{"compound": "CaY2HfAs4", "space_group": "P2/m", "system": "Bi-on-Ca substitution (Bi_{Ca}), 1 out of 4", "method": "HSE06", "energy of substitution [eV]": 3.0}
{"compound": "Bi2Se3O10", "space_group": "C2/c", "system": "As-on-Se substitution (As_{Se}) (3-fold site), 1 out of 6", "method": "HSE06", "energy of substitution [eV]": -0.2}
{"compound": "Heusler TiCo2Al", "space_group": "Fm-3m", "system": "V substituting for Co, 1 in 16", "method": "MACE-MPA-0 (machine-learned potential)", "energy of substitution [eV]": 1.5}
{"compound": "CaMgAl4", "space_group": "F-43m", "system": "Y-on-Ca substitution (Y_{Ca}), 1 out of 8", "method": "PET-OMat-S (machine-learned potential)", "energy of substitution [eV]": -0.6}
{"compound": "Sc2In3AlN6", "space_group": "P31m", "system": "As substituting for N (next to 3 In and 1 Sc), 1 in 18", "method": "HSE06", "remark": "doubtful: it includes the strain energy of another functional's geometry", "energy of substitution [eV]": 1.9}
{"compound": "ZrTi2TaN4", "space_group": "P2/m", "system": "Sn substituting for Zr, 1 in 4", "method": "PET-OMAD-S (machine-learned potential)", "energy of substitution [eV]": 6.1}
{"compound": "CuAu-ordered copper aluminium diselenide", "system": "Zn-on-Cu substitution (Zn_{Cu}), 1 out of 8", "method": "MS-B86bl", "remark": "doubtful: it includes the strain energy of another functional's geometry", "energy of substitution [eV]": 1.5}
{"compound": "majindeite (Mg2Mo3O8)", "system": "Zn-on-Mo substitution (Zn_{Mo}), 1 out of 6", "method": "r2SCAN+D3(BJ)-ATM", "remark": "doubtful: a label or description may not fit the structure that was computed", "energy of substitution [eV]": 1.7}
{"compound": "Y2InN", "space_group": "R-3m", "system": "P substituting for N, 1 in 7", "method": "PET-MAD-S 1.6 (machine-learned potential)", "energy of substitution [eV]": 1.2}
{"compound": "Mo4S5Se2Te", "system": "Sb-on-Se substitution (Sb_{Se}) (site 2 of 2) in a sheet, 1 out of 8", "method": "MACE-MPA-0 (machine-learned potential)", "energy of substitution [eV]": 1.6}
{"compound": "BaSb2B2O7", "space_group": "R32", "system": "Zn-for-B substitution, 1 in 6", "method": "MACE-MPA-0 (machine-learned potential)", "energy of substitution [eV]": 3.1}
{"compound": "VNi", "space_group": "Pnma", "system": "Nb substituting for V (10-fold site), 1 in 16", "method": "PET-MAD-S 1.6 (machine-learned potential)", "energy of substitution [eV]": 0.1}